When h-BN-like Al0.75Sc0.25N with 6.25% Si and 2.08% compensating vacancies on the cation sublattice, constrained to be planar (clamped to the wurtzite phase's (0001) plane at -1% biaxial strain, one quasi-random Al32Sc12Si3N48 cell) is calculated with PBEsol (remark: not checked against measurements), the unit-cell edge length a is 3.186 Å and the unit-cell edge c is 4.529 Å. We ran RPBE + harmonic transition-state theory on rescaled r2SCAN geometries and vibrations on migration of the B interstitial in divanadium nitride (V2N) [P-31m, No. 162] (in the slowest direction, along [001]) (remark: not checked against measurements; the lowest interstitial has a host atom off its site, which may take a high barrier to reach; in the undisturbed crystal it would dissolve less, bind to vacancies more strongly and perhaps move faster; one saddle of the network is mostly a move of host atoms, with an assumed prefactor) and found that its log10 of the diffusion coefficient in m²/s at 100 °C is -41.2, its log10 of the diffusion coefficient in m²/s at 400 °C is -25.6, its log10 of the diffusion coefficient in m²/s at 800 °C is -18.4, its effective activation energy of diffusivity, −kB d(ln D)/d(1/T), at 400 °C is 2.59 eV and its log10 D0 (D0 in m²/s, T = 400 °C) is -6.2. We ran PBEsol on HSE06 geometries on the Zr_{Y} defect in cubic yttria (charge 0, spin 1/2, on the Y site with 6 O at a mean 2.28 Å, about C3 symmetry, nucleus: Y with 6 O at 2.24 to 2.34 Å, 3.81 Å from the atom with the most spin, mean of 3 alike) (remark: hardly checked against measurements for such a metal; the isotropic part lacks core polarization) and found that its A_iso(⁸⁹Y) is -4.71 MHz and its Y-89 axial HFCC b (A∥ = a_iso + 2b) is -1.16 MHz. We ran RPBE on diffusion of the pair of substitutional Sb and a vacancy on Si sites along the (103)[010] symmetric tilt grain boundary in C11b WSi2 (remark: not checked against measurements) and found that its ΔEm ([010]) is 1.60 eV, its ΔEm ([-301]) is 2.29 eV, its migration barrier along the easiest direction, referenced to bulk is 0.62 eV and its migration barrier in the easiest direction minus the bulk's, plus the segregation energy is -0.38 eV. When polar orthorhombic (Pca21) Hf0.5Zr0.5O2 ((101) film at +3% biaxial strain, one quasi-random Hf16Zr16O64 cell, uniform polarization reversal with oxygen crossing the cation planes, through Pbcm) is calculated with r2SCAN (remark: not checked against measurements), the ferroelectric switching barrier is 208.7 meV per formula unit and the spontaneous polarization Ps (half the switched charge along c) is 77.9 μC/cm². We ran r2SCAN+rVV10 on the reaction As-As + HF → As-F + H-As of one molecule with one As-As bond in As2Se3 (amorphous) (at one 2.51 Å bond picked as typical, with the attacked As bonded to 2 Se and 1 As, and the leaving As to 2 Se and 1 As at angles of 94° and 101° to the bond) (remark: this method missed its lab check on reaction energies; a learned potential made the glass) and found that its Gibbs free energy of reaction at 25 °C with each gas at 1 bar is 1.14 eV, its Gibbs free energy of reaction at 400 °C with each gas at 1 bar is 1.69 eV and its Gibbs free energy of reaction at 900 °C with each gas at 1 bar is 2.37 eV. We ran rev-vdW-DF2 on the reaction Al(N(CH3)2)(Me-amd)* → Al(N(CH3)2)* + Me-amd* on Al/Cu-terminated η2-CuAl(001) (axes b < c < a) (Me-amd: N,N'-dimethylacetamidinate) (remark: this method missed its lab check; the saddle has no imaginary mode on a rigid slab; DFT didn't follow the whole path) and found that its reaction barrier measured from the adsorbed reactant is 1.09 eV. We ran rev-vdW-DF2 on r2SCAN+rVV10 geometries on the reaction Si-N + CH3OH → Si-OCH3 + H-N of one molecule with one Si-N bond in Si2N2O (amorphous) (at the bond with the lowest transition state found) (remark: barely checked against measurements; a learned potential made the glass; probably about 0.2 eV too low, to judge by coupled cluster on molecules; the attacked bond doesn't fully break; includes the molecule's move from another atom, where it may react more easily) and found that its barrier height from the molecule's lowest-energy configuration adjacent to the bond is 0.99 eV. When Se on O's site in bixbyite In2O3 [Ia-3] (charge +1, spin 1/2, about C1 symmetry, nucleus: In with 6 O at 2.11 to 2.27 Å, 4.48 Å from the atom with the most spin) is calculated with HSE06 (remark: this charge is never the stable one), the e²Qq/h of ¹¹⁵In is 137 MHz, the η is 0.72, the net unpaired spin inside the atomic Voronoi polyhedron is 0.005 electrons, the site-projected net spin of s character (PAW sphere) is -0.002 electrons, the PAW-sphere p spin population of the atom is 0.002 electrons and the d-projected spin magnetization within the atom's PAW sphere is 0.005 electrons. We ran r2SCAN on r2SCAN+rVV10 geometries on a surface Hf atom (bonded to 6 O, and to N of the adsorbate; 3.0 Å below the adsorbate-free surface's top heavy atom) beside the adsorbed product of the step O-H* + ZrCp(NMe2)3 → O-Zr(C5H5)(NMe2)2* + HNMe2 on amorphous HfO2 with 6.7 OH groups/nm² (coverage 0.84 per nm²) (remark: one small patch, and a learned potential made the glass; the product may have lower forms) and found that its ground-state Bader charge of Hf is 2.67 e and its Q_Bader of Hf (final state, incl. core-hole charge) is 2.78 e. We ran r2SCAN+rVV10 on rock-salt MgO with 2 Zr and 4 Li on Mg sites in a 16-formula-unit supercell (lowest arrangement found, stress-free, space group C2/m) (remark: not checked against measurements) and found that its avg. bond distance for Li is 2.138 Å, its shortest Li bond length is 2.035 Å, its Li effective coordination number is 5.4, its maximum Li displacement from the ideal position is 0.20 Å, its avg. bond distance for Mg is 2.096 Å and its shortest Mg bond length is 2.018 Å. We ran ωB97X-D3(BJ) on gaseous Mo(NCMe)2⁺ (sextet, rearranged, cation of: bis(acetonitrile)molybdenum) and found that its Hirshfeld partial charge on molybdenum is 0.45 e and its Hirshfeld Nα − Nβ for the Mo atom is 4.65.